Computed values

Calculations on H2Se adsorbed on Si0.5Ge0.5(100)-(2×1), with one H on each dimer atom (coverage 0.82 per nm², intact) with ωB97M-V//r²SCAN+rVV10 (remark: not checked against measurements; one random arrangement of the alloy) yield an adsorption energy (negative if bound) of -0.29 eV.